First-principles data

## hexagonal PdPrSb (space group P6_3/mmc, No. 194)
r²SCAN results
praseodymium 5d occupation number per atom: 2.1
occupied Pr 5d band center relative to the Fermi level: -2.86 eV
palladium 4d occupation number per atom: 9.4
occupied Pd 4d band center relative to the Fermi level: -3.42 eV
antimony 5s occupation number per atom: 1.5
occupied Sb 5s band center relative to the Fermi level: -10.18 eV

## triclinic C20H16Cd2N10O16 (space group P-1, No. 2)
r2SCAN+rVV10 shifted to the HSE06 gap results
long-wavelength limit of the optical refractive index n∞: 1.88
high-frequency relative permittivity: 3.53
refractive index at a wavelength of 589 nm: 1.99
optical birefringence (λ → ∞): 0.522
optical anisotropy Δn (589 nm): 0.678
reciprocal dispersive power: 7.6

## tetragonal PbPd2Y2 (space group P4/mbm, No. 127)
r²SCAN results
density of states at the Fermi energy including spin-orbit interaction: 0.53 per eV per atom

## tetragonal AgLa8Rh5 (space group I-4, No. 82)
r²SCAN results
C16: -0.8 GPa

## monoclinic CeCs3Pm2S6 (space group C2/m, No. 12)
r2SCAN+rVV10 results
DOS effective mass md* of the conduction band: 0.91 m0
effective conduction band density of states (300 K): 2.2e+19 per cm³
gap to the next-higher conduction band in the same spin channel: 0.32 eV
energy of the opposite-spin conduction band minimum above the CBM: 0.04 eV
density of states effective mass of holes: 19 m0
effective density of states at the valence band edge at 300 K: 2e+21 per cm³

## orthorhombic BrCsF2 (space group Pnma, No. 62)
r²SCAN results
me*: 3.40 m0

## monoclinic F7Na3Rh (space group Cm, No. 8)
r²SCAN results
spontaneous magnetization: 0.079 T

## orthorhombic GaO3Sb (space group Pcca, No. 54)
r²SCAN results
ΔEf: -1.7 eV/atom